formula, system, theory, remark, energy relative to adsorbed N [eV]
N absorbed interstitially just under the Si-terminated (112) surface of MoSi2 (tetragonal), "4.8 N/nm² adlayer (4 per cell), weakest-bound atom placed in its most stable position 2.15 to 4.3 Å beneath the surface, all others adsorbed", RPBE on rescaled rev-vdW-DF2 geometries, the same calculation in rev-vdW-DF2 missed its lab check on pure metals, 2.83
subsurface interstitial N under the Ir(111) surface, "the most weakly bound atom of an adsorbed layer of 10.3 N atoms/nm² (6 per cell), with the others left on the surface, most stable site 2.15 to 4.3 Å deep", rev-vdW-DF2, "this method missed its lab check on pure metals; reference state: metastable, as a structure with two adatoms bonded lies lower", 1.64
interstitial N atom beneath the θ-CuAl2(001) surface with Al termination, "5.5 N/nm² adlayer (4 per cell), weakest-bound atom placed in its most stable position 2.15 to 4.3 Å beneath the surface, all others adsorbed", RPBE on rescaled rev-vdW-DF2 geometries, the same calculation in rev-vdW-DF2 missed its lab check on pure metals, 0.70
subsurface nitrogen occupying an interstitial position in Rh(111), "most favorable subsurface site in the top 2.15 Å for the most weakly adsorbed atom at a coverage of 5.3 N atoms per nm² (3 per supercell), the rest left on the surface", rev-vdW-DF2, this method missed its lab check on pure metals, 1.38
subsurface interstitial N under the Al-terminated RuAl(100) surface, "the most weakly bound atom of an adsorbed layer of 9.8 N atoms/nm² (7 per cell), with the others left on the surface, most stable site up to 2.15 Å deep", r²SCAN+rVV10 on rescaled rev-vdW-DF2 geometries, the same calculation in rev-vdW-DF2 missed its lab check on pure metals, 1.39